{"compound": "PtRu2 (001)", "space_group": "Immm", "system": "d_slab = 16.3 Å", "method": "DFT-PBEsol", "mean nearest-neighbor separation [Å]": 2.627, "distance between the top and bottom atomic planes of the slab [Å]": 14.62, "shortest interatomic distance [Å]": 2.595}